Simulation summary

Formula, Symmetry, Theory, Result
Sr5Ca5Mg2, C2/m, r2SCAN, orbital-resolved DOS at E_F for Sr 4d (eV⁻¹ per Sr atom) 1.14; orbital-resolved DOS at E_F for Ca 3d (eV⁻¹ per Ca atom) 0.81
O6Sr2WY, P21/c, r²SCAN+U, energy above the ground-state hull 14 meV per atom; ρ 6.47 g/cm³
AgCaInSr, F-43m, r2SCAN, interband imaginary permittivity ε″ at 3 eV 7.1; interband imaginary permittivity ε″ at 5 eV 4.7
Sr2Rh4ZnSn3, P-4m2, r2SCAN, average partial charge on strontium by Bader partitioning 1.41 e; average partial charge on rhodium by Bader partitioning -0.93 e; average partial charge on zinc by Bader partitioning 0.21 e; average partial charge on tin by Bader partitioning 0.23 e